DFT results

## α-cristobalite SiO2(101) with 4.9 single silanols per nm², band of the Si-O stretch of OH bonded to Hf and Si (one mode per cell) at the reacting site before the step O-Hf(OMe)3* + H2S → O-Hf(OMe)2(SH)* + MeOH (earlier: Hf(OMe)4 monomer binds at O-H and loses OMe as MeOH), 1.6 nm² cell
GGA-PBEsol results
remark: not checked against measurements
infrared intensity (per cell, field normal to the surface): 63 km/mol